## KNaCdSnS₄ [#82]
DFT (LDA) results
formation energy: -0.9 eV/atom

## VGa [#65]
DFT (LDA) results
formation energy: -0.2 eV/atom

## CdWN₂ [#186]
hybrid DFT (HSE06) results
remark: without LO-TO splitting
highest phonon wavenumber at q = 0 (without LO–TO splitting): 765 cm⁻¹

## CdZnGeS₄ [#82]
mBEEF results
cell volume per atom: 23 Å³ per atom

## CdBe6S7 [R3m]
DFT (r2SCAN) results
minimum optical phonon frequency ω_min at the Γ point (imaginary modes negative): 44.42 cm⁻¹
mean electronic dielectric constant ε_∞: 5.104
orientationally averaged refractive index in the long-wavelength limit: 2.259
extraordinary minus ordinary refractive index: 0.055

## Nb₂InC [#166], cell parameters taken from Zr₂InC
hybrid DFT (HSE06) results
calculated E_g: 0.0 eV
expt.: unstrained Nb2InC (P63/mmc): band gap 0 eV (a metal, no gap)

## BeHg3Te4 [P3m1]
SevenNet-0 (machine-learned potential) results
isotropic shear modulus μ (Hill approximation): 9.44 GPa
Hill Young's modulus E_H: 26.21 GPa
C11: 48.81 GPa
C12: 33.61 GPa
C13: 28.41 GPa
C33: 76.64 GPa

## VMnGa [#107]
SCAN+rVV10 results
formation energy: -0.2 eV/atom

## RbZnSb [P63/mmc]
DFT (r2SCAN) results
remark: without LO-TO splitting
highest phonon wavenumber at q = 0 (without LO–TO splitting): 202 cm⁻¹

## La₂Ru₂GeSi [#99], at a pressure of 2 GPa
DFT (r2SCAN) results
cell volume per atom: 21 Å³ per atom

## Li₄CuNBrCl [#44], +1% (010) biaxial strain, out-of-plane dimension fixed
DSH results
calculated direct gap E_g,dir: 3.974 eV

## BaCaSbBr [#166]
TPSS results
remark: doubtful: it includes the strain energy of another functional's geometry
formation energy: -1.6 eV/atom

## AgTlSnCl5F [P1]
DFT (r2SCAN) results
remark: doubtful
conduction-band effective mass: 1.91 mₑ

## TiTa₄ [#166], (0001) in-plane biaxial strain of -2.4%
DFT (r2SCAN) results
ε_⊥ (normal to the (0001) plane): 2.494 %

## Au2CrInO4 [C2/m]
optB86b-vdW+U results
remark: not the ground state
total magnetic moment per atom: 0.0 μB per atom

## NbReMo₂Se₈ [#25]
DFT (r2SCAN) results
average DOS within approximately ±0.4 eV of the Fermi level: 0.399 states/eV per atom

## Sr2TiSnO6 [I4/m]
MS-B86bl results
cell volume per atom: 13 Å³ per atom

## Sn2C9Si [P3m1]
DFT (r2SCAN) results
remark: doubtful: this method may have relaxed the cell to another structure than the given one
average DOS within approximately ±0.4 eV of the Fermi level: 0.180 states/eV per atom

## LaYS₂ [#123]
DFT (PBEsol) results
Debye temperature (elastic): 330.3 K

## Pt₄Pd₃Si [#139], shear strain of +1.12% between the [110] and [001] directions
TASK results
calculated E_g: 0.0 eV

## SrAg₂Ga [#166]
HISS results
calculated E_g: 0.0 eV

## titanite-type CaGe₂O₅ [#15], -3% [010] uniaxial strain
hybrid DFT (HSE06) results
calculated E_g: 4.8 eV

## CrIr [#123]
MS-PBEl results
cell volume per atom: 13 Å³ per atom

## Ti₂Nb₂C₃ [#139]
DFT (PBEsol) results
formation energy: -0.7 eV/atom

## InGaP₂ [#156], at a pressure of 1 GPa
OFR2 results
cell volume per atom: 22 Å³ per atom

## FeIr₃Al₂ [#164]
DFT (r2SCAN) results
cell volume per atom: 13 Å³ per atom

## Na₂Ga₂O₂SSe [#6], (001) in-plane biaxial strain of +2%
DFT (r2SCAN) results
cell volume per atom: 20 Å³ per atom

## Ga₃AlN₄ [#215], uniaxially strained by +1.6% along [001], zero transverse strain
hybrid DFT (HSE06) results
calculated E_g: 3.5 eV
expt.: Al0.25Ga0.75N (alloy): optical gap 4.2 eV (film, nanostructure, 10 K, approximate absorption edge, waveguide layer in GaN quantum dot heterostructure, photoluminescence excitation)

## ZrTi3N2 [Imma]
MACE-MPA-0 (machine-learned potential) results
bulk elastic modulus: 189 GPa

## Ti₂CoIr₂CuGa₂ [#115]
DFT (PBEsol) results
total magnetic moment per atom: 0.2 μB per atom

## CaScSb [P4/nmm]
OFR2 results
cell volume per atom: 27 Å³ per atom

## MgAlB₄ [#71]
DFT (r2SCAN) results
formation energy: -0.2 eV/atom